First-principles data

Q: What does MACE-MPA-0 (machine-learned potential) give for CsHgSe (Cmcm, no. 63) (remark: doubtful: it relaxed to a cell whose proportions differ from the given one's by over 8%; without LO-TO splitting)?
A: The highest phonon wavenumber at q = 0 (without LO–TO splitting) is 136 1/cm.

Task: estimate the GGA-PBEsol result for MgZnSnGeO6 (R3) (at 2 GPa).
Answer: ΔV/V_0 -1.231 %

Task: estimate the GGA-PBE result for CdHgTe2 (P3m1, no. 156) (-0.5% [11-20] uniaxial strain).
Answer: mean atomic volume 37.1 A^3/atom

Task: estimate the GLLB-SC result for BaSrTi2O6 (P4/mmm) (+0.75% uniaxial strain along [001]).
Answer: calculated bandgap 3.72 eV
Experimentally, Ba0.5Sr0.5TiO3 (alloy, Pm-3m) has an optical gap of 3.2 eV (film, spin-coated at 8000 rpm on Si, annealed at 850 C, Tauc plot from reflectance).

Task: estimate the GGA-PBE result for BaSrZrPbO6 (Pmmm, no. 47) (remark: doubtful: it includes the strain energy of another functional's geometry).
Answer: enthalpy of formation -2.43 eV per atom

Q: What does GGA-PBEsol give for bcc Nb (+2% biaxial strain parallel to (001)) (remark: doubtful)?
A: The energy relative to the unstrained structure is 9.643 meV/atom.

Task: estimate the r²SCAN result for cubic RbPbBr3.
Answer: calculated bandgap 2.04 eV

Task: estimate the GGA-PBEsol result for Rb2NaAgTi2O6 (C2, no. 5) (applied [001]–[010] shear of +2.25%).
Answer: energy relative to the unstrained structure 0.550 meV/atom and shear stress 0.552 GPa